Crystal & Case & Method & Remark & O 1s binding energy shift in the initial-state approximation, relative to the O mean in the pristine film [eV] & Change in the atom's initial-state O 1s binding energy on introducing the defect [eV] \\
\hline
amorphous InGaZnO$_4$ generated with a cooling rate of 3 K/ps & O atom (bonded to 2 In and 1 Ga; 3.75 Å from the defect) at an O vacancy holding two H (charge +2; as one H on metal and a hydroxyl; the missing O was bonded to 2 In, 1 Ga and 1 Zn; nearest metals Ga at 1.9 Å, Zn at 2.1 Å, In at 2.3 Å, In at 2.5 Å and Zn at 3.3 Å) & r2SCAN meta-GGA & not checked against measurements; a learned potential made the glass; without the cell's charged background, about 0.2 eV higher per unit of positive charge; with the core hole its sign may differ & 0.12 & -0.08 \\